First-principles data

reduced-density amorphous InGaZnO4 (ρ = 5.53 g cm⁻³), O atom (neighbours Ga at 1.81 Å (which has 4 O), Ga at 1.88 Å (4 O), In at 2.18 Å (4 O); 3.3 Å from the defect) at an O vacancy with one H 2.4 Å away (charge 0; as H on metal; the missing O was bonded to 2 In and 1 Zn; the metals nearest to the vacant site are In at 1.9 Å, In at 2.3 Å, Zn at 2.4 Å, In at 3.2 Å and Zn at 3.3 Å) | LAK on r²SCAN geometries (remark: a learned potential made the glass; this form is never the stable one in HSE06) | integrated s spin density within the atom's PAW sphere 0.006 electrons | p-orbital spin population in the atom's PAW sphere 0.036 electrons
amorphous indium gallium zinc oxide with an atomic ratio of In:Ga:Zn = 2:3:1, Ga atom (neighbours O at 1.83, 1.84 and 1.90 Å; nearest metal Zn at 2.91 Å; 1.83 Å from the defect) with the most spin in its sphere at an O vacancy (charge +1; the missing O was bonded to 1 In and 2 Ga; nearest metals Ga at 1.8 Å, In at 2.0 Å, Ga at 2.2 Å, Zn at 3.0 Å and In at 3.2 Å) | LAK on r²SCAN geometries (remark: a learned potential made the glass; this form is never the stable one in HSE06) | integrated s spin density within the atom's PAW sphere 0.069 electrons | p-orbital spin population in the atom's PAW sphere 0.094 electrons | l = 2 spin population in the atom's PAW augmentation sphere 0.011 electrons
amorphous GaZnO_x (Ga/Zn = 5/1), H atom (neighbours Ga at 1.69 Å (which has 3 O), Ga at 1.78 Å (4 O), Ga at 2.10 Å (3 O); nearest O at 2.46 and 2.48 Å) at an O vacancy holding one H (charge 0; as H on metal; the missing O was bonded to 3 Ga; nearest metals Ga at 1.6 Å, Ga at 1.7 Å, Ga at 2.3 Å, Ga at 3.3 Å and Ga at 3.4 Å) | r2SCAN (remark: a learned potential made the glass; this form is never the stable one in HSE06) | integrated s spin density within the atom's PAW sphere 0.069 electrons
amorphous In-Ga oxide (In:Ga = 1:5), O atom (neighbours Ga at 1.79 Å (which has 3 O), Ga at 2.07 Å (5 O), In at 2.13 Å (4 O); 2.61 Å from the defect) at an O vacancy with one H 3.9 Å away (charge 0; as H on metal; the missing O was bonded to 1 In and 2 Ga; the metals nearest to the vacant site are Ga at 1.8 Å, In at 1.8 Å, Ga at 2.3 Å, In at 3.3 Å and Ga at 3.5 Å) | r2SCAN (remark: a learned potential made the glass; this form is never the stable one in HSE06) | integrated s spin density within the atom's PAW sphere 0.002 electrons | p-orbital spin population in the atom's PAW sphere 0.065 electrons